Computed values

According to HSE06 with r2SCAN's spin-orbit shift, a bilayer with MoSe₂ on top of TiNBr (remark: unreliable, as it has next to no gap) has a calculated band gap of TiNBr of 1.60 eV and a calculated band gap of MoSe₂ of 1.79 eV.

According to r2SCAN meta-GGA, tetragonal BeNi₉Ta₂ [P4/mmm] has a work of adhesion to the (001) face of MgO calculated with the r²SCAN meta-GGA of 0.89 J/m² and a r2SCAN ratio of work of adhesion on MgO(001) to work of cohesion of 0.16.

According to r2SCAN+rVV10 with HSE06 band edges, the tetragonal MgGeP₂(100)/hexagonal K₃Sb(0001) heterojunction has an E_v(MgGeP₂) - E_v(K₃Sb) of -0.466 eV and an E_c(MgGeP₂) - E_c(K₃Sb) of 0.750 eV.

According to r2SCAN+rVV10 with HSE06 band edges, the trigonal Ge₂Sb₂Te₅(0001)/triclinic HfZrO₄(001) [baddeleyite (001)] heterojunction has an E_v(Ge₂Sb₂Te₅) - E_v(HfZrO₄) of 3.21 eV and an E_c(Ge₂Sb₂Te₅) - E_c(HfZrO₄) of -1.82 eV.

According to r2SCAN+rVV10 with HSE06 band edges, the cubic KCl(100)/cubic Si(100) heterojunction has an E_v(KCl) - E_v(Si) of -3.55 eV and an E_c(KCl) - E_c(Si) of 1.93 eV.

At the r2SCAN+rVV10 level, cubic ZrC(100)/cubic Mo(100) shows a work of separation of 3.29 J/m², a d_min (film–substrate) of 2.18 Å and a contact potential difference (CPD) of 0.0960 eV.

According to r2SCAN+rVV10, a bilayer with WSTe on top of ZrNI (remark: unreliable, as it has next to no gap) has a binding energy E_b of 16.6 meV/Å², a d_interlayer of 3.88 Å and an interfacial dipole of -0.0480 eV.

At the r2SCAN+rVV10 level, cubic NbN(100)/hexagonal WS₂(0001) (remark: this method failed a lab check: work of separation) shows a work of separation of 0.714 J/m².

At the HSE06 hybrid DFT level, scheelite-type hafnium germanate shows a calculated minimum direct band gap of 6.36 eV and a bandgap calculated with spin–orbit coupling (SOC) of 6.20 eV.

According to r2SCAN+rVV10, cubic Nb(110)/tetragonal ZnAl₂Se₄(100) has a d_min (film–substrate) of 2.53 Å and an interfacial dipole of -1.00 eV.

According to r2SCAN+rVV10 with HSE06 band edges, R-3 CrBr3(0001) on Fm-3m SrSe(100) has an E_v(CrBr₃) - E_v(SrSe) of -2.21 eV and an E_c(CrBr₃) - E_c(SrSe) of -2.15 eV.

According to r2SCAN+rVV10 with HSE06 band edges, the tetragonal MgGeP₂(001)/orthorhombic OsSb₂(010) heterojunction has an E_v(MgGeP₂) - E_v(OsSb₂) of -0.0886 eV and an E_c(MgGeP₂) - E_c(OsSb₂) of 1.11 eV.

According to r2SCAN meta-GGA, tetragonal MgSrGe [P4/nmm] has a magnetic moment of 0.00 Bohr magnetons per atom.

At the r2SCAN+rVV10 level, Pa-3 PtAs2(100) on I-42d MgGeAs2(001) shows a work of separation of 1.44 J/m², a d_min (film–substrate) of 2.52 Å and an interfacial dipole of 0.520 eV.

At the r2SCAN+rVV10 with HSE06 band edges level, cubic NdSe(100) on a hexagonal SrAs(10-10) substrate (remark: this method failed a lab check: a barrier's change between two metals on one substrate; 4f levels left out) shows an n-type Schottky barrier height of -0.0460 eV and a p-type Schottky barrier height of 0.617 eV.

According to r2SCAN+rVV10, cubic Ba₂MgWO₆(100)/cubic BaTe(100) has a work of separation of 0.587 J/m², a d_min (film–substrate) of 2.79 Å and an interfacial dipole of -0.0976 eV.

At the r2SCAN meta-GGA level, hexagonal AlY₄N₃ [P6₃/mmc] shows an incompressibility of 120 GPa.

At the r2SCAN+rVV10 level, P-3m1 ThCu2P2(0001) on I-42m Ag2BaGeS4(100) shows a work of separation of 0.604 J/m², a d_min (film–substrate) of 2.31 Å and an interfacial dipole of 0.212 eV.

According to r2SCAN meta-GGA, cubic MgSr₃O [Pm-3m] has an average volume per atom of 29.9 Å³/atom.

According to r2SCAN+rVV10 with HSE06 band edges, P-3m1 SnS2(0001) on Pmmm KAuO2(001) has an E_v(SnS₂) - E_v(KAuO₂) of -1.21 eV and an E_c(SnS₂) - E_c(KAuO₂) of -1.82 eV.

At the r2SCAN+rVV10 with HSE06 band edges level, Pnma SnS(100) on F-43m ScNiSb(110) shows an E_v(SnS) - E_v(ScNiSb) of -0.864 eV and an E_c(SnS) - E_c(ScNiSb) of 0.00463 eV.

According to r2SCAN+rVV10, rhombohedral Sb(0001)/monoclinic NiPS₃(001) (remark: this method failed a lab check: work of separation) has a work of separation of 0.240 J/m².

According to r2SCAN+rVV10, an Ir(111) coating on BeAl₂O₄(101) (olivine type) has a vertical distance across the interface of 1.75 Å.

At the r2SCAN meta-GGA level, tetragonal AlCr₄ [I4/m] shows a −ΔE for reaction with Mg(s) of 0.00 eV per Mg atom and a mass of Mg taken up in step 1 relative to initial sample mass of 0.0 %.